Crystal, System, Functional, Remark, Initial-state Zr 3d binding-energy shift from the perfect crystal (one atom 2.7 Å from the defect's centre) [eV], Initial-state Zr 3d binding-energy shift from the perfect crystal (one atom 3.4 Å from the defect's centre) [eV], Initial-state Zr 3d binding-energy shift from the perfect crystal (mean over 2 atoms 3.7 Å from the defect's centre) [eV]
monoclinic ZrO₂, "Al_Zr-N_O associate, +2 charge state, on the oxygen site with 3 zirconium neighbors between 2.05 and 2.16 Å", DFT (r2SCAN), "such values missed their lab check, which had only other elements", 0.38, 0.49, 0.52